Simulation summary

## KTaS5 (space group P21/c)
DFT (r2SCAN) results
incompressibility: 20 GPa

## Y$_{2}$MgPdO$_{6}$ (space group P2$_{1}$/c)
DFT (r2SCAN) results
incompressibility: 176 GPa

## Sr$_{3}$Au$_{2}$Ge$_{2}$ (space group C2/m)
DFT (r2SCAN) results
incompressibility: 47 GPa

## Ba$_{4}$Rh (space group Cmmm)
r2SCAN+rVV10 results
incompressibility: 11 GPa

## MgAuGe (space group F-43m)
DFT (r2SCAN) results
incompressibility: 83 GPa

## SrPdTe (space group I4$_{1}$md)
r2SCAN+rVV10 results
incompressibility: 64 GPa

## Ti$_{5}$Rh$_{6}$Zn (space group Immm)
DFT (r2SCAN) results
incompressibility: 201 GPa

## Dy$_{4}$PdGa$_{12}$ (space group Im-3m)
DFT (r2SCAN) results
incompressibility: 88 GPa

## Mg3Pt2Ga4 (space group C2/m)
DFT (r2SCAN) results
incompressibility: 100 GPa

## yttrium oxysulfide (Y$_{2}$O$_{2}$S) (space group P6$_{3}$/mmc)
DFT (r2SCAN) results
incompressibility: 127 GPa

## LaZrPd$_{2}$ (space group P4/mmm)
DFT (r2SCAN) results
incompressibility: 99 GPa

## Sr2GdNbO6 (space group P21/c)
DFT (r2SCAN) results
incompressibility: 144 GPa

## ordered BaGa$_{0.5}$Al$_{0.5}$ (space group R3m)
r2SCAN+rVV10 results
incompressibility: 20 GPa

## YTi4N6 (space group Cmcm)
DFT (r2SCAN) results
incompressibility: 238 GPa

## Ni$_{4}$Pt$_{5}$ (space group P1)
DFT (r2SCAN) results
incompressibility: 222 GPa

## Fe$_{3}$Se$_{4}$S$_{2}$ (space group Pm)
DFT (r2SCAN) results
incompressibility: 132 GPa

## Y$_{3}$Au$_{2}$Zn$_{9}$ (space group Immm)
DFT (r2SCAN) results
incompressibility: 94 GPa

## K3PO4 (space group Pnma)
DFT (r2SCAN) results
incompressibility: 43 GPa

## BaMn$_{2}$Si$_{2}$O$_{7}$ (space group C2/c)
r2SCAN+U results
incompressibility: 67 GPa

## Sr$_{2}$RhPtAl$_{4}$ (space group Amm2)
DFT (r2SCAN) results
incompressibility: 62 GPa

## chalcopyrite LiGaTe2 (space group I-42d)
r2SCAN+rVV10 results
incompressibility: 32 GPa

## CaNi$_{6}$Zn$_{6}$ (space group Immm)
DFT (r2SCAN) results
incompressibility: 131 GPa

## Mg6AlBi (space group Amm2, orthorhombic)
DFT (r2SCAN) results
incompressibility: 44 GPa

## Hf3Zr3VBi2 (space group P-62m)
DFT (r2SCAN) results
incompressibility: 103 GPa